Simulation summary

At the r²SCAN level, Ni2B(221) surface in Cmce (without spin polarization) shows a work function φ of 5.2 eV. According to r2SCAN+rVV10, CsGe4BSe10 in I-4 has a crystal density of 3.65 g/cm3, a decomposition energy ΔEd (compound minus competing phases) of 29 meV atom⁻¹ and an energy of cohesion of 3.56 eV atom⁻¹. At the r²SCAN level, La23TcO25(O2)11F(010) surface in Pm shows a γ_surf of 1.0 J m⁻². According to RPBE, CrRe3N2 in Amm2 (compare: mixture) has a RPBE equilibrium volume of 11.62 A^3/atom, a RPBE formation energy of -0.061 eV atom⁻¹ and a largest atomic magnetic moment calculated with the RPBE functional of 2.36 Bohr magnetons. According to r2SCAN+rVV10, Ca3CuAsSe2(10-10) surface in P63/mmc (remark: may be polar) has a γ_surf of 1.1 J m⁻². According to GGA-PBEsol, PtGe3O8 in C2/m has a total magnetic moment per atom of 0.0 μB per atom. At the HSE level, HfAl4C4 in P-3m1 shows a V/N of 12 A^3/atom. At the r²SCAN level, NbRh3 in Pm-3m shows a calculated bandgap energy of 0.0 eV. At the r²SCAN level, V5S9 in Cm (remark: the magnetic order is undecided) shows a largest local moment of 1.73 Bohr magnetons, a saturation magnetization of 0.09 T, an absolute spin polarisation at the Fermi level of 53 % and a FM stabilisation energy against the most favourable competing order of -6 meV per magnetic atom. At the r2SCAN+U+rVV10 level, Ni(BF4)F in Pnma shows a calculated Eg^dir of 4.55 eV. At the r²SCAN level, Ti3Al7(001) surface in C2/m shows a work function φ of 4.5 eV. According to r²SCAN, the (0001) surface of Zr2CO in P63/mmc has a γ_surf of 1.3 J m⁻². When BeAl2O4 (chrysoberyl, Pnma) is measured, the density is 3.71 g/cm³ (single crystal, specific gravity). At the r²SCAN level, BeAl2O4 in R-3 shows a crystal density of 2.93 g/cm3, a decomposition energy ΔEd (compound minus competing phases) of 47 meV atom⁻¹ and an energy of cohesion of 6.37 eV atom⁻¹. According to r²SCAN, GdAg11GaAs3Se16(001) surface in Cm (remark: perhaps lowered by a distortion) has a γ_surf of 0.2 J m⁻². According to r²SCAN, the (110) surface of Ti3P-type Nb3Si in P42/n has a γ_surf of 2.2 J m⁻². According to the study of adsorption in BEEF-vdW (on RPBE's structures), Co7Ni2(0001) surface in P-31m has a BEEF-vdW ensemble uncertainty in the O adsorption energy of 0.20 eV. At the r²SCAN level, W2ReC3 in P-62m shows a shear modulus G of 304 GPa and a Young's modulus E of 734 GPa. At the r²SCAN level, Cu3Mg8SbO12 in P-31m shows a calculated bandgap energy of 1.8 eV. At the r²SCAN level, LuB3C3 in P-62m shows a V/N of 11 A^3/atom. According to r2SCAN+U+rVV10, the (001) surface of NaNi2CoO6 in I41/amd (no spin) has a γ_surf of 1.4 J m⁻². According to GGA-PBEsol, Nb4SiS4 in I4/mcm has a calculated bandgap energy of 0.0 eV. According to r2SCAN+rVV10, α-RhBi4(110) surface has a work function φ of 4.2 eV. At the HSE level, ZnHfO3 in R3c shows a calculated Eg^dir of 5.38 eV and a calculated fundamental gap including spin–orbit effects of 5.38 eV. According to r²SCAN, Hf2TaC2Te in P-3m1 has a formation energy per atom of -0.8 eV atom⁻¹.